{"compound": "Nb in place of one Si atom 5.6 Å below the Si-terminated ZrSi2(021) surface", "system": "axes c < a < b, Nb relaxes off the site", "method": "rev-vdW-DF2", "height of the niobium atom over the uppermost atoms of the pristine surface [Å]": -5.91, "Nb off-centering distance [Å]": 0.86, "Nb–Si NN distance [Å]": 2.72, "Nb–Zr NN distance [Å]": 2.77, "Bader charge of the niobium atom [e]": 0.32, "maximum atomic displacement d_max in the host [Å]": 0.42}
{"compound": "single Nb_Si defect 1.9 Å beneath the Si-terminated TaSi₂(101̄2) surface", "method": "rev-vdW-DF2", "height of the niobium atom over the uppermost atoms of the pristine surface [Å]": -2.01, "Nb off-centering distance [Å]": 0.22, "Nb–Ta NN distance [Å]": 2.64, "Nb–Si NN distance [Å]": 2.68, "Bader charge of the niobium atom [e]": 0.51, "maximum atomic displacement d_max in the host [Å]": 0.20}
{"compound": "Nb_Ta in Ta(110) (site depth 2.2 Å)", "method": "rev-vdW-DF2", "height of the niobium atom over the uppermost atoms of the pristine surface [Å]": -2.25, "Nb off-centering distance [Å]": 0.01, "Nb–Ta NN distance [Å]": 2.76, "Bader charge of the niobium atom [e]": 0.14, "maximum atomic displacement d_max in the host [Å]": 0.03}
{"compound": "one Nb_Si substitutional defect at 0.3 Å depth under the C49-TiSi₂(021) surface with Si termination", "system": "axes a < c < b", "method": "rev-vdW-DF2", "remark": "the real surface would probably be partly covered by its own adatoms", "height of the niobium atom over the uppermost atoms of the pristine surface [Å]": -0.05, "Nb off-centering distance [Å]": 0.56, "Nb–Ti NN distance [Å]": 2.56, "Nb–Si NN distance [Å]": 2.57, "Bader charge of the niobium atom [e]": 0.43, "maximum atomic displacement d_max in the host [Å]": 0.31}